Formula; Space group; Functional; Remark; Result
pyrite-type CdS2; -; PBE; -; frequency of the lowest Γ-point optical mode (negative values denote imaginary frequencies) 48.30 cm-1
In2Ga3P5; R3m, rhombohedral; GFN1-xTB (tight binding); without LO-TO splitting; maximum zone-center phonon frequency (no LO-TO splitting) 377 cm-1